Simulation summary

clean W(110), Br atom (bonded to 3 W of the surface; one of 2 alike) of reacted TiBr4 (split into Br2Ti (on W) and 2 × Br (on W)), at a coverage of 0.88/nm²; RPBE ΔSCF on r2SCAN+rVV10 geometries (remark: its lab check passed, but had no case like this; other products may be lower); Br 3d5/2 core-level binding energy relative to EF (calibrated against one experimental peak): 69.98 eV
bare (100) face of TiN, Br atom (bonded to Ti, and to Ti of the surface; one of 4 alike) of intact adsorbed TiBr4, at a coverage of 0.86/nm²; r2SCAN ΔSCF on r2SCAN+rVV10 geometries (remark: its lab check passed, but had no case like this); Br 3d5/2 core-level binding energy relative to EF (calibrated against one experimental peak): 69.46 eV